Simulation summary

vdW-DF-cx gives trigonal LaAlI (P-3m1) an exfoliation energy of 14.6 meV/Å². DFT (r2SCAN) gives rhombohedral Na2HfBr6 (R-3) an electronic permittivity by r2SCAN of 3.27. DFT (PBE) predicts that cubic RbPt2 (Fd-3m) has a volume of 21 Å³/atom. DFT (r2SCAN) gives tetragonal Ir4SnB4 (P42/n) a density of 13.36 g/cm³, an energy above competing phases of 120 meV/atom, a cohesive energy of 6.41 eV/atom and a states at Fermi level of 0.27 per eV per atom. DFT (r2SCAN) gives a (102)-oriented surface of tetragonal ThAl2Si2 (P4/mmm) a barrier to splitting adsorbed H2 in r2SCAN of 0.80 eV, a barrier to splitting gaseous H2 in r2SCAN of 0.66 eV, an energy of H2's fragments side by side in r2SCAN of 0.06 eV, a transition-state energy for splitting H2 in r2SCAN of 0.66 eV and an adsorption energy of whole H2 in r2SCAN of -0.14 eV. r2SCAN+U predicts that Na2MoO4 (Fd-3m) has a calculated least direct gap of 4.89 eV. As measured, Na2MoO4 (Fd-3m) has an optical gap of 4.57 eV (absorption edge from [F(R)hv]^2 plot, UV-Vis diffuse reflectance). DFT (r2SCAN) predicts that monoclinic K2NaBiBr6 (P21/c) has a formation energy of -1.5 eV/atom. DFT (PBE) predicts that a (010)-oriented surface of orthorhombic Ba2La7In3N3 (Cmmm) (alternate slab termination) has a surface energy of 0.6 J/m2. r2SCAN+rVV10 predicts that rhombohedral HgCd2Br4Cl2 (R-3m) has a formation energy of -1.0 eV/atom. r2SCAN-D4 predicts that Rh2(acetylenedicarboxylate)(acetylenedicarboxylate)(dabco) at −0.4% strain has a binding of CF4 of 21.9 kJ/mol, a density of 1.11 g/cm³, a largest sphere that fits of 6.89 Å and a largest sphere that passes of 5.8 Å. VASP (PBEsol with hybrid band edges) predicts that AlSb grown in a hydrogen ambient (10^−1 bar, 700 °C, anion share 0.66) with Zn at a doping level of 10^17.5 cm⁻³ and given a post-growth anneal at 400 °C has a log10 of the holes per cm³ of 17.43, a log10 of the compensating charge per cm³ of 15.12 and a supersaturation of -0.844 eV. HSE (33% exact exchange) predicts that cubic GaN doped with magnesium to a concentration of 10^15.5 cm⁻³ and annealed at 850 °C after growth at 850 °C, anion share 1 and a hydrogen pressure of 10^0 bar (remark: hydrogen from H2 or its compound with the anion, whichever gives it the lower chemical potential) has an acceptor level of 0.351 eV. DFT (PBE) predicts that a (001)-oriented surface of tetragonal CsNbRh5As2 (P4/mmm) has a work function of 1.2 eV. r2SCAN+rVV10 gives cubic CsFe(CN)3 (Fm-3m) a net magnetic moment of 0.0 μB/atom. DFT (r2SCAN) predicts that a (100)-oriented surface of tetragonal NaGa4 (I4/mmm) has a work function of 3.9 eV. HSE06 with charged-cell correction predicts that SiC (polytype 4H, dopant Al, dopant concentration 10^20.25/cm³, growth temp. 2200 °C, anion share 1) has an acceptor level of 0.213 eV. DFT (r2SCAN) gives orthorhombic CdPbAs4P10 (Pnma) a formation energy of -0.1 eV/atom. DFT (r2SCAN) predicts that Dy-123 (Ba2DyCu3O6) has a density of 6.83 g/cm³ and an energy above competing phases of -14 meV/atom. r2SCAN+rVV10 predicts that orthorhombic SrTh4Co3Ni (Pmmn) has a calculated band gap of 0.0 eV. DFT (PBE) predicts that the (110) surface of IrBe (Pm-3m) has a surface energy of 2.5 J/m2. LDA against the same mixture gives cubic Dy6Ni16Si7 (Fm-3m) (compare: mixture) an energy in LDA above the mixture of its competing phases of 16 meV per atom. DFT (PBE) gives the (0001) surface of CsLuTh3As5 (R3m) a surface energy of 0.3 J/m2. HSE06 defect energies with mass action gives MoTe2 grown at 800 °C (anion share 0.3) with Nb at a doping level of 10^19.3 cm⁻³ (remark: an upper limit) a log10 of the compensating charge per cm³ of 12. r2SCAN+rVV10 predicts that cubic ordered Rb0.5K0.5I (Fm-3m) has a volume of 40 Å³/atom. hybrid DFT (HSE06) predicts that monoclinic bismuth orthoborate (Cc) has a calculated band gap of 4.7 eV. DFT (PBE) predicts that Zr3Si5/Si (doping 2.5 × 10²⁰ cm⁻³) has a work of separation of 2.32 J/m². r2SCAN+rVV10 predicts that trigonal Y2GeI2 (P3m1) has a volume of 33 Å³/atom. DFT (r2SCAN) predicts that tetragonal BaAc2MgO5 (I4/mcm) has a calculated least direct gap of 4.38 eV. Our DFT code (PBEsol) gives Si: silicon with 3 N added, in charge state −1, structure 143db7 an energy from the start of -0.01 eV. Our DFT code (PBEsol) predicts that SiO2: α-quartz with 2 C, 1 N and 1 H added, and 2 Si removed, structure 83820c has an energy from the start of 1.95 eV. DFT (r2SCAN) gives D03 NdMg3 (remark: 4f moments left out) a net magnetic moment of 0.0 μB/atom. GW (G0W0 from r2SCAN) predicts that cubic AcAlO3 (Pm-3m) has a calculated band gap of 6.2 eV.